Calculated properties

## m-hafnia, interstitial H atom adjacent to the O vacancy, on O bonded to 4 Hf at 2.20 Å on average, magnetization 0 μB per cell at charge -1 and 1 μB per cell at charge -2
DFT-HSE06 results
remark: the host also self-traps holes; such energies were too low in their lab check
vertical emission energy if radiative (hole capture at charge -2): 4.67 eV